According to r²SCAN, a (10-10)-oriented hexagonal Na2OsO4 surface (space group P-62m) (O-terminated, with O and NaOs beneath, from the bulk band edges) has an electron affinity of 4.94 eV.
At the r2SCAN+rVV10 level, LaTe2S (space group Cmcm) shows a nearest neighbours (La–S) of 2.87 Å and a nearest neighbours (Te–Te) of 3.01 Å.
According to r²SCAN, a (121)-oriented orthorhombic samarium nickelate surface (O-terminated, with 4 O and 2 Sm beneath) has an outer atoms move out from slab middle (O) of -0.82 Å.
At the r2SCAN with HSE06 band edges level, Te vacancy in PbTeO3 (space group P41) (remark: further charges may be stable) shows a unpaired electrons (charge +1) of 1, a unpaired electrons (charge 0) of 2, a unpaired electrons (charge -2) of 0.00 and a unpaired electrons (charge -4) of 0.00.
At the r2SCAN+U level, monoclinic Fr2ZrW3O12 (space group C2) shows a nearest neighbours (W–O) of 1.80 Å, a nearest neighbours (Zr–O) of 2.08 Å and a nearest neighbours (Fr–O) of 3.17 Å.
According to r²SCAN, a (10-10)-oriented hexagonal SrIn3 surface (space group P6_3/mmc) (terminated by 2 In, with In beneath) has an outer atoms move out from slab middle (In) of -0.51 Å.
According to r²SCAN, a (001)-oriented tetragonal LuPt2Si2 surface (space group P4/nmm) (Pt-terminated, with 2 Si beneath) has a work function of 4.80 eV.
According to r2SCAN with HSE06 band edges, Ca on Y's site in Y(BH4)3 (space group Fm-3c) (in equilibrium with the phases into which the crystal would decompose) has a formation energy with Fermi level in mid gap of 3.67 eV.